Calculated properties

A Ta-on-Hf substitution (Ta_Hf) in FeB-type hafnium monosilicide (Pnma, no. 62) (substituted fraction x = 1/16) was studied in r2SCAN, where its lattice constant a equals 6.845 Å, its lattice constant b equals 3.763 Å, its lattice constant c equals 5.214 Å, its mean distance from the doped site to its 7 nearest neighbours equals 2.713 Å and its change in volume per atom equals -0.820 %.